Simulation summary

crystal	space group	system	theory	result	measured
LuYMg8Rb2Sb8	C2/m, no. 12	-	rSCAN	hole mass (harmonic mean over directions) 0.211 m_e	-
(001)-oriented ordered Hf0.5Zr0.5N surface	I4_1/amd, no. 141	4.6-Å-thick slab	DFT-PBEsol	density of states within about 0.2 eV of the Fermi level 0.502 states/eV per atom	-
PbSi2Ge2C5	R3m, no. 160	-	DFT-PBEsol	formation energy 0.48 eV per atom	-
(100)-oriented ordered Ga0.5Al0.5P surface	P-4m2, no. 115	17.5-Å-thick slab	HSE06@PBE	electron affinity 4.09 eV	-
ordered Ga0.5Al0.5N	P3m1, no. 156	O incorporated on the N sublattice (O(N)) (next to 3 Al and 1 Ga), 1 in every 18 substituted	AM05	calculated widest gap near the Fermi level 2.563 eV; calculated gap between filled and empty levels 0.000 eV	-
(11-20)-oriented BiNaSSe surface	R3m, no. 160	6.1-Å-thick slab	HSE06@PBE	calculated smallest direct gap 1.282 eV	-
(0001)-oriented rhombohedral elemental antimony surface	-	11.0-Å-thick slab	DFT (LDA)	work function 4.69 eV	Sb (rhombohedral, R-3m): work function 4.6 eV
graphite (carbon)	P6_3/mmc, no. 194	ultrathin sheet, 1L	rev-vdW-DF2	cleavage energy 0.36 J/m²	-